Calculated properties

At the v2-sregTM level, Sn3STe5 (P3m1) shows a near-Fermi-level density of states (DOS, window half-width ≈ 0.2 eV) of 0.546 states/eV per atom. At the LDA+SOC level, Sr2ZrPt3Sb4 (P-4m2) (+2.4% biaxial strain in the (001) plane, other dimensions held) shows a near-Fermi-level density of states (DOS, window half-width ≈ 0.2 eV) of 0.442 states/eV per atom and an average in-plane stress (σ_xx + σ_yy)/2 (tensile > 0) of 4.425 GPa.